First-principles data

| Formula | Symmetry | System | Theory | Remark | Result |
|---|---|---|---|---|---|
| Y4Zr | I4/m | - | DFT-PBEsol | - | N(E) within ~0.2 eV of E_F 1.300 states/eV per atom; directionally averaged bare plasma frequency 3.462 eV; bare in-plane plasma frequency ω_p,ab 3.588 eV; Drude plasma frequency for light polarized along c 3.197 eV; direction-averaged ρλ 13.94 10⁻¹⁶ Ω m²; ρλ perpendicular to the c-axis 13.01 10⁻¹⁶ Ω m² |
| tetragonal Tl₂GaZr | I4/mmm | - | DFT-PBEsol | - | ΔH_f -0.11 eV atom⁻¹ |
| Ba6SnS8 | Fm-3m | - | DFT (LDA) | - | m_e* 0.37 m₀ |
| rhombohedral ordered Hg₀.₅Zn₀.₅Se | R3m | - | r2SCAN0 | - | calculated minimum direct energy gap 1.462 eV |
| trigonal Mg₂Ag₂Sr₃P₄ | P-3m1 | -1% (10-10) biaxial strain | DFT-PBEsol | doubtful: the gap is so narrow that the bands may be crossed or inverted | calculated minimum direct energy gap 0.624 eV |
| orthorhombic ordered Hf₀.₂₅Zr₀.₇₅O₂ | C222 | - | DFT-PBEsol | - | calculated band gap 3.98 eV |
| tetragonal ordered HgS₀.₂Se₀.₈ | I-4 | - | Stillinger-Weber (force field) | - | G_Hill 19.76 GPa; E_VRH 52.90 GPa; second-order elastic constant C11 77.62 GPa; second-order elastic constant C12 41.37 GPa; second-order elastic constant C13 44.65 GPa; second-order elastic constant C33 74.35 GPa |
| YAgCuSi2 | I-4m2 | - | DFT (r2SCAN) | - | ΔH_f -0.50 eV atom⁻¹ |